{"formula": "Na5Sr6Mg7", "sg": "P-3m1", "xc": "PBEsol, Reuss's bound at 300 K", "Reuss lower bound on the bulk modulus at T = 300 K from GGA-PBEsol [GPa]": 15.8}
{"formula": "Mg₄B₆O₁₃", "sg": "I-43m, #217", "xc": "PBEsol, Reuss's bound at 300 K", "Reuss lower bound on the bulk modulus at T = 300 K from GGA-PBEsol [GPa]": 168.3}
{"formula": "Li₆BeO₄", "sg": "P6₃mc, #186", "xc": "PBEsol, Reuss's bound at 300 K", "Reuss lower bound on the bulk modulus at T = 300 K from GGA-PBEsol [GPa]": 83.8}